{"compound": "Mo(110)–amorphous Al2O3–Mo(110) junction with O added at an areal density of 6.2 nm⁻²", "system": "mean line of the regular Al atoms 3 to 5.5 Å from the metal in the amorphous Al2O3 in a stack", "method": "PBEsol on r2SCAN geometries", "remark": "one small model of the interface; the stack has a lower, rebuilt form; the frozen core made Al's shifts 12% off in test molecules", "spread (standard deviation) of initial-state 2p core-level shifts among aluminum atoms [eV]": 0.25}
{"compound": "amorphous Al2O3 film on amorphous Si3N4", "system": "mean line of the regular Al atoms inside the amorphous Al2O3 in a stack", "method": "PBEsol on HSE06 geometries", "remark": "one small model of the interface; the frozen core made Al's shifts 12% off in test molecules", "spread (standard deviation) of initial-state 2p core-level shifts among aluminum atoms [eV]": 0.28}